Computed values

When cubic Co4CrZr (F-43m, cubic) is calculated with r²SCAN, the imaginary dielectric function ε2 (interband only) at 3 eV is 18 and the imaginary dielectric function ε2 (interband only) at 5 eV is 9.3.
When monoclinic W2ScKO8 (C2/c, monoclinic) is calculated with r²SCAN, the splitting of the top two valence bands is 0.08 eV.
We ran HSE on monoclinic Ga2CdSe2S2 (C2, monoclinic) and found that its calculated band gap Eg is 2.79 eV. In experiments on Ga2CdSe2S2 (phase not stated), the band gap is 2.67 eV (300 K, direct, absorption).
We ran r²SCAN on SrIrCuGe2 (I-4m2) and found that its average Sr Bader charge is 1.40 e, its average Ir Bader charge is -1.02 e, its average Cu Bader charge is 0.01 e and its average Ge Bader charge is -0.19 e.
We ran r²SCAN on HfAgSi (P-6m2) and found that its electronic density of states N(EF) with SO coupling is 0.48 per eV per atom.
When monoclinic In3Tl2NaBr6 (C2/m, monoclinic) is calculated with r2SCAN+rVV10, the me* along b is 0.29 m0, the [101]-direction electron mass is 0.36 m0 and the me* (3° from [10−1]) is 0.53 m0.
When triclinic InCs3P2 (P-1, triclinic) is calculated with r2SCAN+rVV10, the average Cs Bader charge is 0.70 e, the average In Bader charge is 0.67 e and the average P Bader charge is -1.39 e.
When 155Gd Mössbauer spectroscopy of tetragonal Sc2Gd2Ge2C (I4/mmm, tetragonal) is calculated with r²SCAN, the gadolinium isomer shift δIS (rel. to source in SmPd3 matrix) is 0.47 mm/s, the quadrupolar coupling constant at the Gd nucleus is -7.24 mm/s, the gadolinium electric field gradient (Vzz) is -16.5 ×10²¹ V/m² and the ηQ(Gd) is 0.01.